orthorhombic Cu2PdSi (space group Cmcm) / r2SCAN meta-GGA / imaginary part of the interband dielectric function at 0.5 eV 43 / imaginary part of the interband dielectric function at 0.75 eV 44 / imaginary part of the interband dielectric function at 1 eV 44 / imaginary part of the interband dielectric function at 1.25 eV 42 / imaginary part of the interband dielectric function at 1.5 eV 34 / imaginary part of the interband dielectric function at 2 eV 18
orthorhombic Al2Au3 (space group Pnma) / r2SCAN meta-GGA / ωp 4.16 eV / root-mean-square Fermi velocity 7.26 ×10⁵ m/s / product of resistivity and mean free path 21.9 ×10⁻¹⁶ Ω m² / min. plasma freq. 3.69 eV / maximum plasma frequency 4.70 eV / product of bulk resistivity and mean free path (ρ0λ) along the optimal axis 18.4 ×10⁻¹⁶ Ω m²
monoclinic O7Se2VZn (space group P21/c) / r2SCAN+U / hole effective mass along a* 4.1 m0
tetragonal Ga2RhRuY (space group I-4m2) / r2SCAN meta-GGA / Y 4d PDOS at EF (states/eV/Y atom) 0.24 / Ru 4d PDOS at EF (states/eV/Ru atom) 0.25 / Rh 4d PDOS at EF (states/eV/Rh atom) 0.13 / Ga 4s PDOS at EF (states/eV/Ga atom) 0.015 / Ga 4p PDOS at EF (states/eV/Ga atom) 0.25
orthorhombic BrLuPo (space group Pmmn) / r2SCAN + spin-orbit coupling / magnitude of the valence-band spin splitting 0.00 meV / k-linear spin-splitting coefficient of the valence band 0.00 eV Å / spin splitting ΔCB 0.00 meV / CB spin-splitting coefficient α 0.00 eV Å
monoclinic CuInSr (space group C2/m) / r2SCAN meta-GGA / L* (CIELAB colour) 81 / CIELAB a* (+ red, − green) -4 / CIELAB b* (+ yellow, − blue) 12 / CIELAB chroma C* 12
orthorhombic Au3GaY2 (space group Pmm2) / r2SCAN meta-GGA / mean net atomic charge of Y from Bader analysis 1.81 e / mean net atomic charge of Au from Bader analysis -1.15 e / mean net atomic charge of Ga from Bader analysis -0.16 e
monoclinic Au2PtSn4 (space group C2/m) / r2SCAN meta-GGA / Re εr at 633 nm wavelength -9.9 / imaginary part of the dielectric function at 633 nm 25
KCaCuH4 (space group P21/m) / r2SCAN meta-GGA / Bader volume averaged over K sites 23.1 Å^3 / Bader volume averaged over Ca sites 13.8 Å^3 / Bader volume averaged over Cu sites 17.0 Å^3 / Bader volume averaged over H sites 11.9 Å^3
orthorhombic NNa3O4 (space group Pbca) / r2SCAN meta-GGA / E(VB) − E(VB−1) 0.00 eV
hexagonal AlGaMg4Pt2 (space group P-6m2) / r2SCAN meta-GGA / imaginary part of the interband dielectric function at 0.5 eV 7.7 / imaginary part of the interband dielectric function at 0.75 eV 10 / imaginary part of the interband dielectric function at 1 eV 22 / imaginary part of the interband dielectric function at 1.25 eV 16 / imaginary part of the interband dielectric function at 1.5 eV 11 / imaginary part of the interband dielectric function at 2 eV 15
Cs3InSe3 (space group C2/m) / r2SCAN+rVV10 / E_above_hull 0.0 meV per atom / E_coh 3.17 eV per atom / crystallographic density Dx 4.38 g cm⁻³
KCd2RhF8 (space group P2/m) / r2SCAN meta-GGA / theoretical minimum direct band gap 2.07 eV
Li8IrO6 (space group R-3) / r2SCAN shifted to the HSE06 gap / theoretical optical absorption onset relative to Eg 0.02 eV / direct-transition absorption onset at α = 10 × 10⁴ cm⁻¹ 1.76 eV / α_dir(589 nm) 8.7 per μm / theoretical maximum power conversion efficiency of a 0.5 μm thick solar cell from direct absorption 22.5 %
BaCeP2 (space group R-3m) / r2SCAN+rVV10 / electron band mass 12.00 m0
tetragonal BaN2Zr (space group P4/nmm) / r2SCAN + spin-orbit coupling / magnitude of the valence-band spin splitting 0.00 meV / k-linear spin-splitting coefficient of the valence band 0.00 eV Å / spin splitting ΔCB 0.00 meV / CB spin-splitting coefficient α 0.00 eV Å